{"formula": "tetragonal CoMnLaGe₂", "sg": "I-4m2", "xc": "HSEsol", "remark": "doubtful", "ΔE_mix vs. I4/mmm LaMn₂Ge₂ and I4/mmm LaCo₂Ge₂ [meV per atom]": -59.79}